DFT results

PET-OMAD-S (machine-learned potential) run on HfTiSi4 [F222] finished: E_f = -0.61 eV/atom
PET-OMat-S+D3(BJ) (machine-learned potential) run on SiSSe [#156] finished: E_f = -0.51 eV/atom
PBE run on CaAl₂Si₂ [#164] finished: E_f = -0.30 eV/atom
PBE run on Ta₄C₅ [#87] finished: E_f = -0.18 eV/atom
r2SCAN run on CuSbF₄ [#166] finished: E_f = -1.83 eV/atom
PBE run on HfNb [#166] finished: E_f = 0.22 eV/atom
PBE run on V3Pt5C2 [P4/mbm] finished: E_f = 0.17 eV/atom
r2SCAN run on SnTeO₄ [#65] (remark: doubtful: it includes the strain energy of another functional's geometry) finished: E_f = -1.28 eV/atom